According to DSH, a C-on-O substitution (C_{O}) (next to 4 Ca) in cubic pyrochlore calcium pyrotantalate (site fraction 1/28) has a computed widest band gap in the vicinity of the Fermi level of 2.177 eV, a computed E_gap (HOMO-LUMO) of 2.177 eV, a total magnetic moment per cell of 2 μ_B and a largest local magnetic moment (spin contribution) of 1.325 μ_B.
According to HSE06, At6Cs2RbSc [Fm-3m] has a computed widest band gap in the vicinity of the Fermi level of 3.204 eV and a computed E_gap (HOMO-LUMO) of 3.204 eV.
At the rVV10 level, S substituting for Cl (2-fold site) in ICl [Cm] (1 in 16) (remark: doubtful: it relaxed to a cell whose proportions differ from the given one's by over 8%) shows a computed widest band gap in the vicinity of the Fermi level of 1.209 eV and a computed E_gap (HOMO-LUMO) of 0.203 eV.
At the HSE06 level, Cd substituting for Bi in tetragonal zircon BiVO4 [I41/amd] (1 in 6) (remark: doubtful: a missing or small moment may come from starting with too little spin, or none) shows a computed widest band gap in the vicinity of the Fermi level of 3.314 eV and a computed E_gap (HOMO-LUMO) of 0.000 eV.
At the PBEsol level, AsHSr [P2_1/m] shows a computed widest band gap in the vicinity of the Fermi level of 0.337 eV and a computed E_gap (HOMO-LUMO) of 0.337 eV.
According to HSE06, stannite Cu2GeHgTe4 has a computed widest band gap in the vicinity of the Fermi level of 0.487 eV and a computed E_gap (HOMO-LUMO) of 0.487 eV.
According to r²SCAN, a neutral Hg monovacancy (V_{Hg}) (site 2 of 2) in Cd3Hg2S6Zn [P3m1] (supercell of 48 atoms) has a computed widest band gap in the vicinity of the Fermi level of 0.999 eV and a computed E_gap (HOMO-LUMO) of 0.000 eV.
According to mBJ, a neutral native Sb interstitial (Sb_{i}) in CaLiSb [Pnma] (supercell of 24 atoms) has a computed widest band gap in the vicinity of the Fermi level of 0.325 eV and a computed E_gap (HOMO-LUMO) of 0.000 eV.